formula  space group  functional  result
Lu<sub>6</sub>MoSb<sub>2</sub>  P-62m, #189  r²SCAN+rVV10  mean Bader charge (Lu) 1.23 e; mean Bader charge (Mo) -3.34 e; mean Bader charge (Sb) -2.03 e
RbLiCuBr<sub>4</sub>  P-1, #2  r²SCAN+U+rVV10  mean Bader basin volume (Rb) 29.1 Å³; mean Bader basin volume (Li) 3.9 Å³; mean Bader basin volume (Cu) 13.8 Å³; mean Bader basin volume (Br) 38.7 Å³
ZrNi<sub>9</sub>Zn<sub>2</sub>  R-3m, #166  DFT-r2SCAN  mean Bader basin volume (Zr) 13.3 Å³; mean Bader basin volume (Ni) 11.9 Å³; mean Bader basin volume (Zn) 12.4 Å³
Fe3Si  Pm-3m  DFT-r2SCAN  interband ε2 (0.5 eV) 40; interband ε2 (0.75 eV) 31; interband ε2 (1 eV) 22; interband ε2 (1.25 eV) 23; interband ε2 (1.5 eV) 25; interband ε2 (2 eV) 30
Na<sub>2</sub>LiMoCl<sub>6</sub>  R3, #146  r²SCAN+U  hole mass (in the ab plane) 2.7 m_e; hole mass (along c) 2.3 m_e
KP3O8  P-3  DFT-r2SCAN  theoretical band gap 6.06 eV
TiMn<sub>5</sub>Al<sub>4</sub>  P4/mmm, #123  DFT-r2SCAN  unscreened plasma energy of free electrons 4.86 eV; least unscreened plasma energy over polarisations 3.78 eV; lowest plasmon 17.44 eV; sunlight absorbed by an opaque piece 44 %; daylight through a 10 nm film 27 %; width of hyperbolic range 0.00 eV
VW<sub>2</sub>Al<sub>8</sub>  C2/m, #12  DFT-r2SCAN  field gradient Vzz (V) -4.61 ×10²¹ V/m²; field gradient's asymmetry (V) 0.47; quadrupole coupling size (V) 5.79 MHz; highest NQR line (V) 1.21 MHz; field gradient Vzz (W) -19.9 ×10²¹ V/m²; field gradient's asymmetry (W) 0.71